crystal  symmetry  case  functional  result
ZrS2  R-3m  sheet, 3 layers  HSE06+D3  average nearest-neighbor distance ⟨dNN⟩ 2.557 Å; vertical height h between the lowest and highest atoms 15.22 Å; average interlayer spacing 6.174 Å
RbMgSb  P4/nmm  neutral Sb vacancy, 48-atom cell  rev-vdW-DF2  theoretical largest Eg near the Fermi energy 0.893 eV; theoretical energy gap between occupied and unoccupied states 0.000 eV
Rh3Sn  Pm-3m  -  SCAN+rVV10  N(E) within ~0.2 eV of EF 0.941 states/eV per atom; mean Fermi velocity ⟨vF⟩ 3.439 10⁵ m/s
Mo₂WTa₂  Fmm2, No. 42  -  r2SCAN+SOC  formation energy from the elements -0.09 eV atom⁻¹